Simulation summary

formula, space group, system, functional, remark, result
amorphous InGaZnO_x (In/Ga/Zn molar ratio 1/1/2), -, "In atom (bonded to 5 O; to 6 O without the defect; 2.31 Å from the defect) at an O vacancy (charge 0; the missing O was bonded to 1 In and 2 Ga; nearest metals Ga at 1.5 Å, Ga at 1.6 Å, In at 2.3 Å, Zn at 3.1 Å and Ga at 3.4 Å)", LAK on r²SCAN geometries, "such values missed their lab check, which had only other elements; a learned potential made the glass", ¹¹⁵In quadrupolar coupling constant C_Q -290 MHz
"outward fluorine transport at the TiSi2(111) surface (C54 phase, Si termination)", -, "axes a < b < c, the most weakly bound atom of an adsorbed layer of 10.3 F atoms/nm² (7 per cell), with the others left on the surface, from its most stable site 2.15 to 4.3 Å deep to that up to 2.15 Å deep", RPBE + harmonic transition-state theory on rescaled rev-vdW-DF2 geometries and vibrations, "not checked against measurements; the clean surface is partly reconstructed; the layer reconstructs the surface, and other reconstructions may be lower; metastable, as a structure with a displaced host atom lies lower; the saddle leads to a state with a displaced host atom", log₁₀ rate constant (s⁻¹) at 200 °C 11.1; log₁₀ rate constant (s⁻¹) at 300 °C 11.4; log₁₀ rate constant (s⁻¹) at 400 °C 11.7
rutile-structured TiO2 with 2 yttrium substituted for titanium and 1 missing oxygen atom per 12 formula units, -, "stress-free P1 cell, most stable atomic arrangement found, axes from the ideal rutile unit cell (a ≤ b)", r²SCAN+rVV10, not checked against measurements; the rutile cell can't hold a distortion that may lower it; functionals disagree on whether it's polar; undoped rutile TiO2 comes out much too soft; includes local shifts around the defects, mean Ti polar displacement along the a axis 0.040 angstrom; mean polar off-centring of titanium along the b axis 0.047 angstrom; avg. Ti polar shift ∥ c 0.021 angstrom
SiCl4 adsorbed on the α-quartz SiO2 (0001) surface (9.7 geminal silanols nm⁻²), -, "molecular adsorption, coverage 0.70 nm⁻²", rev-vdW-DF2//r²SCAN+rVV10, the same calculation in r2SCAN+rVV10 missed its lab check, binding energy to the surface (negative if bound) -0.30 eV
CO2 on a hydroxylated hexagonal La2O3(0001) slab with 10.0 surface OH per nm², -, "molecular adsorption, coverage 0.83 nm⁻²", ωB97M-V//r²SCAN+rVV10, "not checked against measurements; one of several forms of this termination; the surface is metastable, as it has a lower form; a bond of the surface opens", binding energy to the surface (negative if bound) -1.57 eV
amorphous InGaZnO4, -, "O atom (bonded to 2 In and 2 Ga; 2.72 Å from the defect) at an O vacancy (charge +2; the missing O was bonded to 3 In and 1 Zn; nearest metals In at 2.2 Å, In at 2.4 Å, Zn at 2.5 Å, In at 2.5 Å and Zn at 3.1 Å)", HSE06 on r²SCAN geometries, such values missed their lab check; a learned potential made the glass, ¹⁷O quadrupole coupling constant (C_Q) 2.22 MHz
amorphous HfO2 surface with an OH density of 6.7 nm⁻², -, "reaction O-H* + Hf(NMe2)4 → O-Hf(NMe2)3* + HNMe2 (Hf(NMe2)4 = tetrakis(dimethylamido)hafnium) at a full inhibitor layer of hexanethiol (bound by HexSH + OH* → C6H13S* + H2O; 4.2 per nm²), surface cell area 1.19 nm²", r²SCAN+rVV10, not checked against measurements; one patch of a glass that a learned potential made, "ΔE_rxn (separated reactants → adsorbed products) 1.65 eV; ΔE, separated reactants → separated products 0.12 eV"
ferroelectric lithium tantalate, "R3c, No. 161", "P incorporated on the O sublattice, each chemical potential set to the energy per atom of the pure element", r²SCAN with HSE06 band edges, not checked against measurements, formation energy with the Fermi level at midgap 3.27 eV; lowest-formation-energy charge state at midgap 5 e